clean nickel (111) surface, reaction N2H4 → NH2* + NH2* (dissociative adsorption), 0.83 nm² cell; r2SCAN+rVV10 (remark: this method missed its lab check on barriers); ΔE‡ (from the adsorbed state): 0.64 eV; ETS − E(separated reactants): -0.79 eV; ΔE‡_rev: 2.28 eV
O interstitial in low-density amorphous InGaZnO4 (5.53 g/cm³), at a site where it rests at charge 0 as a peroxide ion, with O bonded to Ga at 1.86 Å, and O bonded to Zn at 2.12 Å, Zn at 2.14 Å, In at 2.22 Å, Fermi level at the conduction band minimum, against ½O2; HISS (remark: a learned potential made the glass; not checked against measurements, and a related check on crystals missed; a single hole may be bound too weakly; one site in one model); formation energy of the defect in the -1 charge state: -0.54 eV
decomposition of adsorbed Rh(CH2CHCH2)(CO)2 to adsorbed Rh(CO)2 and adsorbed CH2CHCH2 on Rh(111) with 9.9 preadsorbed H atoms per nm², 1.01 nm² cell; harmonic transition-state theory on rev-vdW-DF2 (remark: this method missed its lab check on clean surfaces' barriers; the barrier may be too high, as the path starts above the reactants' lowest state; may be too fast, as any rise to the separated fragments isn't counted); log10 of the rate constant of the forward reaction in s⁻¹ at 200 °C: -4.0; log10 of the rate constant of the forward reaction in s⁻¹ at 300 °C: -1.1; log10 of the rate constant of the forward reaction in s⁻¹ at 400 °C: 1.0; log10 of the reactive uptake coefficient at 300 °C, excluding site blocking by the layer: 0.0
adsorbate-free Ir(111) surface, ordered monolayer of the alcohol C10H5F17O (R-OH → RO* + ½ H2, R = 1H,1H,2H,2H-perfluorodecyl), 2.62 molecules per nm², 1 per cell; r2SCAN+rVV10 on rev-vdW-DF2 geometries (remark: not checked against measurements); WF of the uncoated surface: 5.65 eV
the reaction Ti(C6H6)2(g) + 1/3 Si3H8(g) → TiSi(s) + 2 C6H6(g) + 4/3 H2(g); CCSD(T) with measured sublimation enthalpies and rev-vdW-DF2's formation energy of the solid; 298 K reaction enthalpy: -1.72 eV
β-gallium(III) oxide (C2/m), Ga monovacancy adjacent to a substitutional Ca impurity at the Ga site (V_Ga–Ca_Ga), on the Ga site with 4 O neighbours at a mean 1.84 Å and the Ga site with 6 O neighbours at a mean 2.00 Å, net spin 1 μB at charge +1 and 2 μB at charge 0; r2SCAN (remark: the same atoms are lower as another defect; the spin is unsure; may be a broken-symmetry spin state; the carrier changes its orbital on the way; the host also self-traps holes; from an extrapolated curve; such barriers missed their lab check, and real ones can be far lower); classical thermal barrier for hole capture from the 1D configuration-coordinate model, starting charge state 0: 0.10 eV; nonradiative hole capture barrier in the Marcus approximation, charge state 0 before capture: 0.10 eV
NiSi2 (Fm-3m), Ge on Si's site, rich limits set by the pure elements or spontaneous vacancies, ignoring other compounds; r2SCAN (remark: not checked against measurements); defect formation energy of dissolved Ge, Ni-rich chemical potentials, bulk Ge reference: 0.37 eV; defect formation energy of dissolved Ge, Si-rich chemical potentials, bulk Ge reference: 0.54 eV
Ga3AlP4 (P-43m), Li on Al's site, an ordered alloy; r2SCAN; Bader charge on Li for defect charge state q = +4: 0.87 e; Bader charge on Li for defect charge state q = -2: 0.84 e
Si0.5Ge0.5(100)-(2×1), with one H on each dimer atom, after adsorbing 3.3 HCl per nm², 1.23 nm² cell; r2SCAN+rVV10 (remark: a rebuilt layer, which a real surface needn't reach; one random arrangement of the alloy; this method missed its lab check on level shifts); HOMO level of the slab's upper half relative to vacuum: -5.50 eV; conduction band edge of the slab's upper half on the absolute (vacuum) scale: -3.89 eV
bare (001) surface of C54-TiSi2, Cl atom (in Cl4W; bonded to W, and to Ti of the surface; one of 4 alike) of reacted WCl5 (split into Cl4W (on Si and Ti) and Cl (on Ti)), coverage 0.64 per nm²; PBEsol ΔSCF on r2SCAN+rVV10 geometries (remark: its lab check passed, but had no case like this; the thin slab distorts; the surface is metastable, as it has a lower form; other products may be lower); EB(Cl 2p3/2) (EF = 0, calibrated to one experimental line): 198.97 eV
hydroxylated monoclinic HfO2(001), with 7.6 bridging OH per nm², band of the O-H stretch of weakly hydrogen-bonded OH bonded to two Hf (one mode per cell) at the reacting site before the step O-H* + O-HfCl3* → (O)2HfCl2* + HCl (earlier: HfCl4 binds at O-H and loses Cl as HCl; one surface proton had also moved), 1.1 nm² cell; PBEsol (remark: not checked against measurements); IR intensity per cell with the field normal to the surface: 48 km/mol
amorphous ternary oxide containing gallium and zinc in a mole ratio of 2 to 1, Ga atom (bonded to 4 O; 3.99 Å from the defect) at interstitial H (charge -1; as H on metal; nearest metals Ga at 1.6 Å, Ga at 2.5 Å, Ga at 2.9 Å, Ga at 3.0 Å and Ga at 3.2 Å); r2SCAN (remark: not checked against measurements; a learned potential made the glass; usually not the lowest form at this charge; without the cell's charged background, about 0.2 eV higher per unit of positive charge; with the core hole its sign may differ); ΔEB(Ga 1s, initial state) with respect to the pristine-film Ga average: 0.07 eV; initial-state ΔBE(Ga 1s) vs. the same atom without the defect: -0.01 eV
A-type lanthana, substitutional Ge impurity at the La site adjacent to a substitutional Ge impurity at the La site (Ge_La–Ge_La), in its lowest form at each charge; HSE06 (remark: not checked against measurements); change in defect formation energy at -1.5% volumetric strain under hydrostatic deformation, charge state -2, Fermi level at the VBM: 118 meV; change in defect formation energy at +1.5% volumetric strain under hydrostatic deformation, charge state -2, Fermi level at the VBM: -158 meV; E_form(ε_biax = +2%) − E_form(ε_biax = 0), (001) plane, q = -2, EF = EV: -415 meV; change in defect formation energy at -1% strain under uniaxial stress along [100] for charge state -2, most favorable orientation, Fermi level at the VBM: -124 meV; change in defect formation energy at +1% strain under uniaxial stress along [100] for charge state -2, most favorable orientation, Fermi level at the VBM: -115 meV
an extra Co atom in amorphous Si4O5N2, mean over cells' lowest sites; DD-PBE0 on r2SCAN geometries (remark: not checked against measurements; a learned potential made the glass); transition level ε(2+/+) measured from the VBM: 3.07 eV
C on Ga's site with added H near the interface of Al2O3 on GaN(0001), 1.3 Å into the GaN from interface 1, the Ga face, (0001), of GaN against Al2O3; HISS (remark: one site in one model; the passivant doesn't stay bonded at the defect; its depth differs with its charge; the same calculation in HSE06 missed its lab check); +2/0 CTL relative to the GaN VBM: 2.13 eV
hafnium orthosilicate (HfSiO4) (I41/amd), substitutional Sc impurity at the Hf site (Sc_Hf), charge 0, spin 1/2, about C1 symmetry, nucleus: O with 1 Si at 1.63 Å, 1 Sc at 2.17 Å and 1 Hf at 2.20 Å, 2.62 Å from the atom with the most spin; PBEsol on HSE06 geometries (remark: a lower, rearranged state exists); ¹⁷O isotropic hyperfine coupling constant: -3.25 MHz; anisotropic part b of the ¹⁷O hyperfine interaction (A∥ = a_iso + 2b): -2.78 MHz; site spin magnetisation (Voronoi-cell integration): 0.016 electrons